MgCu2-type Al2Ho
functional: PBEsol, at 300 K with vibrations
mean atomic volume at T = 300 K from the PBEsol functional with lattice vibrations: 19.76 Å^3/atom